First-principles data

Q: What does ωB97X-D3(BJ) give for gaseous Ga(OAc)3⁻ (doublet, rearranged, anion of: tris(acetato)gallium)?
A: The zero-point energy is 4.176 eV.

Task: estimate the DFT-HSE06 result for the (Ta(W)–N(Se)) defect complex in 2H-WSe2 (2H polytype, at the measured lattice, charge -1, Cs symmetry, local vibrational mode: the 3rd highest of 4).
Answer: harmonic wavenumber 546 cm-1

Q: What does HSE06 + Boltzmann transport with a constant relaxation time give for delta′-Al3Li [Pm-3m] (r2SCAN structure) (remark: the same calculation in r2SCAN missed its lab check on Hall coefficients for a constant mean free path; the mean Hall coefficient's sign depends on the scattering that is assumed)?
A: The ordinary weak-field Hall coefficient at 295 K (negative if electron-like) is 0.195 ×10⁻¹⁰ m³/C.

Q: What does RPBE//r2SCAN+rVV10 give for the reaction O(g) → O(surface) on initially bare Pt(111), after adsorbing 15.0 O per nm² (0.80 nm² cell) (remark: r2SCAN+rVV10 missed its lab check; a rebuilt layer, which a real surface needn't reach; r2SCAN+rVV10's magnetism here may be an artefact)?
A: The mean reaction energy (from zero up to this coverage) is -3.30 eV.